Computed values

| Formula | Space group | Case | Theory | Remark | Formation enthalpy [eV] |
|---|---|---|---|---|---|
| TiPt3Se8 | P-3m1 | neutral Ti-on-Pt antisite (Ti_Pt) (site 2 of 2), relative to the pure elements, supercell of 36 atoms | HSE06+D3(BJ) | doubtful: it includes the strain energy of another functional's geometry | -1.79 |
| Mn6Co5Ni | Immm | neutral missing Mn atom (v_Mn) (next to 7 Co and 1 Ni), relative to the pure elements, supercell of 24 atoms | DFT-PBEsol | - | 2.31 |